- ZnGe(SO4)3 in R3c, (11-26) surface: r2SCAN (remark: may be polar) specific surface energy 0.7 J/m²
- Rb3TeSe2 in P-62m: r²SCAN+rVV10 crystal density 3.65 g/cm³, energy above the convex hull of competing phases 35 meV atom⁻¹, crystal binding energy relative to isolated atoms 2.79 eV atom⁻¹
- wurtzite BeO: PBEsol, with HSE06's band energies ρ_acoustic/ρ_total for holes, to the nearest 5% 20 %, hole momentum relaxation time 90 fs, mobility of holes in the c direction for tetragonal, trigonal or hexagonal symmetry 170 cm² V⁻¹ s⁻¹, hole mobility along the highest-mobility axis (full matrix elements) 170 cm² V⁻¹ s⁻¹, magnitude of the Seebeck coefficient at a hole concentration of 10¹⁸ cm⁻³ in that model 550 μV K⁻¹, HSE06 valence-band density-of-states mass 2.04 m_e
- MnSbSe2Cl in C2/m: r2SCAN incompressibility 29 GPa